Simulation summary

* amorphous W₆₉Zr₃₁: r²SCAN (remark: a learned potential made the glass) density 13.96 g/cm³, mean coordination 12.7, mean bond length 2.986 Å, formation energy 0.295 eV/atom